With DFT (r2SCAN), we obtain for Rh(Ti) (site 1 of 2) in gamma-Ti3O5 [C2/c, no. 15] (1-in-12 replacement) a ΔE_sub of 5.18 eV.